DFT results

## tetragonal GaInY2 (P4/mmm)
TM results
remark: doubtful: it includes the strain energy of another functional's geometry
formation energy from the elements: -0.61 eV/atom

## trigonal Mo2Se8SnW (P3m1)
SevenNet-0 (machine-learned potential) results
remark: doubtful: it includes the strain energy of another functional's geometry
formation energy from the elements: -0.51 eV/atom

## monoclinic IPdSr2 (P21/m)
HSE06 results
remark: doubtful: it includes the strain energy of another functional's geometry
formation energy from the elements: -1.09 eV/atom

## tetragonal lithium phosphate (I-42m)
r2SCAN results
formation energy from the elements: -2.63 eV/atom
experimental value: Li3PO4 (phase not stated): formation enthalpy -2095.8 kJ/mol (298.15 K)

## tetragonal CdGa2Ir2 (P4/mbm)
PET-MAD-S 1.6 (machine-learned potential) results
formation energy from the elements: -0.33 eV/atom

## Co6NiTa2Si2 (P3m1)
SCAN results
remark: doubtful: it includes the strain energy of another functional's geometry
formation energy from the elements: -0.16 eV/atom

## orthorhombic AgAuSn4 (Imma)
PET-OMat-S (machine-learned potential) results
remark: doubtful: it relaxed to a cell whose proportions differ from the given one's by over 8%
formation energy from the elements: -0.05 eV/atom

## BaGe7P12 (R-3)
MACE-MPA-0 (machine-learned potential) results
formation energy from the elements: -0.15 eV/atom

## rhombohedral C4VWZr2 (R-3m)
MACE-MPA-0 (machine-learned potential) results
formation energy from the elements: -0.52 eV/atom

## cubic Hf3InN (Pm-3m)
MS2 results
remark: doubtful: it includes the strain energy of another functional's geometry
formation energy from the elements: -0.78 eV/atom

## hexagonal HgLuPb (P63/mmc)
OFR2 results
remark: doubtful: it includes the strain energy of another functional's geometry
formation energy from the elements: -0.23 eV/atom

## orthorhombic Fe4Ge4Hf2Nb (Immm)
MACE-MPA-0 (machine-learned potential) results
formation energy from the elements: -0.40 eV/atom

## tetragonal Nb3W2 (I4/mmm)
HSE06 results
formation energy from the elements: -0.03 eV/atom

## monoclinic C5MoVZr3 (Cm)
PET-OMat-S (machine-learned potential) results
formation energy from the elements: -0.56 eV/atom

## orthorhombic CaIrMg2 (Cmcm)
SevenNet-l3i5 (machine-learned potential) results
formation energy from the elements: -0.36 eV/atom

## triclinic As3Ga3InSb (P1)
vdW-DF-cx results
remark: doubtful: it includes the strain energy of another functional's geometry
formation energy from the elements: -0.22 eV/atom